Computed values

nitrate of potash in Pmmn / r2SCAN / total magnetic moment per atom: 0.00 μ_B/atom